rMGGAC gives Na₂LiSbSe₄ in I-4 an electron effective mass m* of 0.82 mₑ.
OFR2 predicts that MgLu₂SnO₆ in R-3 has an electron effective mass m* of 0.37 mₑ.
r2SCAN+rVV10 gives KRbLaYTeS₃ in Pm (remark: doubtful) an electron effective mass m* of 0.57 mₑ.
DFT-PBEsol predicts that KInW₂O₈ in P-3m1 (remark: doubtful) has an electron effective mass m* of 2.87 mₑ.
DFT-r2SCAN gives RaPdF₆ in R-3m (remark: doubtful) an electron effective mass m* of 1.92 mₑ.
DFT-r2SCAN predicts that Mg4ZnS2Te3 in R3m has an electron effective mass m* of 0.21 mₑ.
DFT-r2SCAN gives TiGe₃C₄ in P3m1 an electron effective mass m* of 0.64 mₑ.
PBEsol+U predicts that Ba₂TiMnO₆ in Fm-3m (remark: not the ground state; doubtful) has an electron effective mass m* of 0.36 mₑ.
DFT-r2SCAN gives Al3BN2P2 in P-4m2 (remark: doubtful) an electron effective mass m* of 0.37 mₑ.
HSEsol gives Cu₂InBSe₄ in I-4 an electron effective mass m* of 0.14 mₑ.
vdW-DF2 gives Li₅Cl₄F in R-3m an electron effective mass m* of 0.92 mₑ.
AK13 gives CuBS₂ in P2₁ an electron effective mass m* of 0.94 mₑ.
rev-vdW-DF2 gives RbNaCaH₄ in I4mm an electron effective mass m* of 0.96 mₑ.
DFT-PBEsol predicts that ScSeCl in F-43m has an electron effective mass m* of 1.30 mₑ.
SG4 gives LaScTa₂O₈ in C2 an electron effective mass m* of 1.41 mₑ.
DFT-PBEsol gives CuGaSTe in I212121 (remark: doubtful: the gap is so narrow that the bands may be inverted) an electron effective mass m* of 0.06 mₑ.
DFT (LDA) gives Sc2AsPS8 in P1 an electron effective mass m* of 0.71 mₑ.
DFT-r2SCAN gives CaPbTi₂O₆ in Pmm2 (remark: doubtful) an electron effective mass m* of 0.97 mₑ.
DFT-r2SCAN predicts that TiAuIn in F-43m has an electron effective mass m* of 0.67 mₑ.
WC gives ScInS₂ in R-3m (remark: doubtful: the gap is so narrow that the bands may be inverted) an electron effective mass m* of 0.97 mₑ.
DFT-PBEsol gives CsNaS in P-6m2 an electron effective mass m* of 0.29 mₑ.
HSE12s gives Sr₃In₂O₅Se in P4/mmm an electron effective mass m* of 0.25 mₑ.
DFT-PBEsol predicts that Sr₂LaAgF₈ in I4/mmm has an electron effective mass m* of 0.62 mₑ.
HLE17 gives Mg₂Hg₄Te₃Se₃ in P1 an electron effective mass m* of 0.09 mₑ.
DFT (LDA) predicts that Mg₃BN₃ in P4/mmm (remark: doubtful: the gap is so narrow that the bands may be inverted) has an electron effective mass m* of 0.27 mₑ.
DFT-PBEsol predicts that ordered GaP₀.₈As₀.₂ in R3m (remark: doubtful) has an electron effective mass m* of 0.32 mₑ.
PBEsol+D3(BJ) predicts that Ba₂LuO₃Br in P4/nmm has an electron effective mass m* of 0.70 mₑ.
mBEEF predicts that Cu₂ZnSiSe₂Te₂ in C2 has an electron effective mass m* of 0.12 mₑ.
DFT-r2SCAN gives Li5YO4 in C2/m an electron effective mass m* of 0.72 mₑ.
LMBJ gives Y₂GeMoO₈ in I-4 an electron effective mass m* of 3.27 mₑ.
DFT-r2SCAN gives Tl₂TeS₄ in I4/m an electron effective mass m* of 0.37 mₑ.
HISS gives ordered Sn₀.₅Ge₀.₅Te₁.₂₅Se₀.₇₅ in P1 (remark: doubtful: it relaxed to a cell whose proportions differ from the given one's by over 8%) an electron effective mass m* of 0.17 mₑ.